DFT results

At the DFT-r2SCAN level, Ba3(BO3)(PO4) (space group P63mc) shows a zz component of the B electric-field-gradient tensor in its principal axis system of 2.69 ×10²¹ V/m², a B-site field-gradient asymmetry parameter of 0.00, a B quadrupolar coupling constant C<sub>Q</sub> (absolute value) of 2.64 MHz, a maximum boron nuclear quadrupole resonance (NQR) frequency of 1.32 MHz, a zz component of the P electric-field-gradient tensor in its principal axis system of 0.072 ×10²¹ V/m² and a P-site field-gradient asymmetry parameter of 0.00.

According to r2SCAN+rVV10, C11H8Cl2N2OZn (space group C2/c) has a zz component of the Cl electric-field-gradient tensor in its principal axis system of 11.1 ×10²¹ V/m², a Cl-site field-gradient asymmetry parameter of 0.06, a Cl quadrupolar coupling constant C<sub>Q</sub> (absolute value) of 21.9 MHz and a maximum chlorine nuclear quadrupole resonance (NQR) frequency of 11.0 MHz.

According to DFT-r2SCAN, BaAuAl<sub>2</sub>Si (space group No. 107) has a zz component of the Ba electric-field-gradient tensor in its principal axis system of 6.76 ×10²¹ V/m², a Ba-site field-gradient asymmetry parameter of 0.00, a Ba quadrupolar coupling constant C<sub>Q</sub> (absolute value) of 38.6 MHz, a maximum barium nuclear quadrupole resonance (NQR) frequency of 19.3 MHz, a zz component of the Al electric-field-gradient tensor in its principal axis system of 2.05 ×10²¹ V/m² and an Al-site field-gradient asymmetry parameter of 0.63.

According to DFT-r2SCAN, Bi<sub>2</sub>ScInO<sub>6</sub> (space group No. 146) has a zz component of the Sc electric-field-gradient tensor in its principal axis system of 2.38 ×10²¹ V/m², a Sc-site field-gradient asymmetry parameter of 0.00, a Sc quadrupolar coupling constant C<sub>Q</sub> (absolute value) of 12.7 MHz, a maximum scandium nuclear quadrupole resonance (NQR) frequency of 2.72 MHz, a zz component of the In electric-field-gradient tensor in its principal axis system of 5.53 ×10²¹ V/m² and an In-site field-gradient asymmetry parameter of 0.00.

According to r2SCAN+U, CdCoF6 (space group R-3) has a zz component of the Cd electric-field-gradient tensor in its principal axis system of -0.50 ×10²¹ V/m², a Cd-site field-gradient asymmetry parameter of 0.00, a zz component of the Co electric-field-gradient tensor in its principal axis system of 14.4 ×10²¹ V/m², a Co-site field-gradient asymmetry parameter of 0.00, a Co quadrupolar coupling constant C<sub>Q</sub> (absolute value) of 146 MHz and a maximum cobalt nuclear quadrupole resonance (NQR) frequency of 31.3 MHz.

According to DFT-r2SCAN, V5GaB2 (space group I4/mcm) has a zz component of the Ga electric-field-gradient tensor in its principal axis system of 0.63 ×10²¹ V/m², a Ga-site field-gradient asymmetry parameter of 0.00, a Ga quadrupolar coupling constant C<sub>Q</sub> (absolute value) of 2.59 MHz, a maximum gallium nuclear quadrupole resonance (NQR) frequency of 1.30 MHz, a zz component of the B electric-field-gradient tensor in its principal axis system of 0.43 ×10²¹ V/m² and a B-site field-gradient asymmetry parameter of 0.09.

According to r2SCAN+rVV10, NaLiTl<sub>2</sub>Cl<sub>8</sub> (space group No. 82) has a zz component of the Na electric-field-gradient tensor in its principal axis system of 0.53 ×10²¹ V/m², a Na-site field-gradient asymmetry parameter of 0.00, a Na quadrupolar coupling constant C<sub>Q</sub> (absolute value) of 1.32 MHz, a maximum sodium nuclear quadrupole resonance (NQR) frequency of 0.661 MHz, a zz component of the Li electric-field-gradient tensor in its principal axis system of 0.076 ×10²¹ V/m² and a Li-site field-gradient asymmetry parameter of 0.00.

According to DFT-r2SCAN, Nb<sub>2</sub>PtAu<sub>2</sub> (space group No. 71) has a zz component of the Nb electric-field-gradient tensor in its principal axis system of -2.99 ×10²¹ V/m², a Nb-site field-gradient asymmetry parameter of 0.51, a Nb quadrupolar coupling constant C<sub>Q</sub> (absolute value) of 23.1 MHz and a maximum niobium nuclear quadrupole resonance (NQR) frequency of 3.77 MHz.

At the r2SCAN+rVV10 level, Cs<sub>3</sub>AgMg<sub>2</sub>Br<sub>8</sub> (space group No. 164) shows a zz component of the Ag electric-field-gradient tensor in its principal axis system of -1.74 ×10²¹ V/m², an Ag-site field-gradient asymmetry parameter of 0.00, a zz component of the Mg electric-field-gradient tensor in its principal axis system of -1.13 ×10²¹ V/m², a Mg-site field-gradient asymmetry parameter of 0.00, a Mg quadrupolar coupling constant C<sub>Q</sub> (absolute value) of 5.46 MHz and a maximum magnesium nuclear quadrupole resonance (NQR) frequency of 1.64 MHz.

According to r2SCAN+rVV10, Fr2NbI2Br4 (space group I4/mmm) has a zz component of the Fr electric-field-gradient tensor in its principal axis system of -5.31 ×10²¹ V/m², a Fr-site field-gradient asymmetry parameter of 0.82, a zz component of the Nb electric-field-gradient tensor in its principal axis system of 10.4 ×10²¹ V/m², a Nb-site field-gradient asymmetry parameter of 0.23, a Nb quadrupolar coupling constant C<sub>Q</sub> (absolute value) of 80.8 MHz and a maximum niobium nuclear quadrupole resonance (NQR) frequency of 13.4 MHz.

According to r2SCAN+U, RbNiFeF<sub>6</sub> (space group No. 149) has a zz component of the Rb electric-field-gradient tensor in its principal axis system of -5.09 ×10²¹ V/m², a Rb-site field-gradient asymmetry parameter of 0.00, a Rb quadrupolar coupling constant C<sub>Q</sub> (absolute value) of 16.4 MHz, a maximum rubidium nuclear quadrupole resonance (NQR) frequency of 8.21 MHz, a zz component of the Ni electric-field-gradient tensor in its principal axis system of 0.73 ×10²¹ V/m² and a Ni-site field-gradient asymmetry parameter of 0.00.

According to DFT-r2SCAN, W2BeB (space group Amm2) has a zz component of the Be electric-field-gradient tensor in its principal axis system of 0.07 ×10²¹ V/m², a Be-site field-gradient asymmetry parameter of 0.43, a Be quadrupolar coupling constant C<sub>Q</sub> (absolute value) of 0.094 MHz, a maximum beryllium nuclear quadrupole resonance (NQR) frequency of 0.048 MHz, a zz component of the B electric-field-gradient tensor in its principal axis system of 0.08 ×10²¹ V/m² and a B-site field-gradient asymmetry parameter of 0.44.